Calculated properties

ZrCo5 (space group F-43m)
functional: HSE06
ΔH<sub>f</sub>: -0.20 eV/atom

C<sub>2</sub>GeTi<sub>4</sub>Zn (space group #187)
functional: PBEsol
ΔH<sub>f</sub>: -0.76 eV/atom

MgZn5Se6 (space group P3m1)
functional: PBEsol
ΔH<sub>f</sub>: -0.75 eV/atom

N<sub>2</sub>NbY (space group #166)
functional: r²SCAN+SOC
ΔH<sub>f</sub>: -1.57 eV/atom

CaCuGaSr (space group #38)
functional: PBEsol
ΔH<sub>f</sub>: -0.23 eV/atom

OSn<sub>4</sub> (space group #221)
functional: TM
ΔH<sub>f</sub>: -0.41 eV/atom

SrBePH (space group P3m1)
functional: r²SCAN+D3(BJ)
remark: doubtful: it includes the strain energy of another functional's geometry
ΔH<sub>f</sub>: -0.89 eV/atom

Rh<sub>3</sub>Sn<sub>2</sub>Sr (space group #183)
functional: PBEsol
ΔH<sub>f</sub>: -0.56 eV/atom

LaO<sub>3</sub>Y (space group #11)
functional: PBEsol
ΔH<sub>f</sub>: -3.58 eV/atom

Cl<sub>3</sub>NaNi (space group #148)
functional: HSE06
ΔH<sub>f</sub>: -1.50 eV/atom

ordered InTa<sub>0.5</sub>Nb<sub>0.5</sub>O<sub>4</sub> (space group #3)
functional: PBEsol
ΔH<sub>f</sub>: -2.36 eV/atom

CoNi<sub>2</sub>Pt<sub>2</sub> (space group #107)
functional: HSE06
remark: doubtful
ΔH<sub>f</sub>: -0.26 eV/atom

Al<sub>3</sub>Co<sub>2</sub>Ti (space group #123)
functional: vdW-DF-cx
ΔH<sub>f</sub>: -0.54 eV/atom

Br<sub>2</sub>I<sub>4</sub>NaRb<sub>2</sub>Rh (space group #12)
functional: PET-MAD-S 1.6 (machine-learned potential)
ΔH<sub>f</sub>: -1.33 eV/atom

ordered Mg<sub>0.5</sub>Cd<sub>0.5</sub>Te (space group #160)
functional: PBEsol
ΔH<sub>f</sub>: -0.61 eV/atom

Hf<sub>2</sub>N<sub>3</sub>Ta (space group #71)
functional: PBEsol
ΔH<sub>f</sub>: -1.61 eV/atom

GaBAsSb (space group Pmm2)
functional: r²SCAN+SOC
remark: doubtful: it includes the strain energy of another functional's geometry
ΔH<sub>f</sub>: 0.10 eV/atom

ordered GeS<sub>0.25</sub>Se<sub>0.5</sub>Te<sub>0.25</sub> (space group #99)
functional: r2SCAN
ΔH<sub>f</sub>: -0.09 eV/atom

BeS<sub>4</sub>Zn<sub>3</sub> (space group #38)
functional: LDA
remark: doubtful: it includes the strain energy of another functional's geometry
ΔH<sub>f</sub>: -0.93 eV/atom

InO<sub>3</sub>PSr<sub>3</sub> (space group #194)
functional: r2SCAN
ΔH<sub>f</sub>: -1.83 eV/atom

Cu<sub>2</sub>PSr (space group #119)
functional: LDA
remark: doubtful: it includes the strain energy of another functional's geometry
ΔH<sub>f</sub>: -0.41 eV/atom

Cs<sub>2</sub>P<sub>2</sub>Pt (space group #63)
functional: PET-OMAD-S (machine-learned potential)
ΔH<sub>f</sub>: -0.58 eV/atom

Heusler Cu<sub>2</sub>InTi (space group #225)
functional: HSE06
ΔH<sub>f</sub>: -0.14 eV/atom

Ta<sub>5</sub>V (space group #65)
functional: HSE06
ΔH<sub>f</sub>: 0.02 eV/atom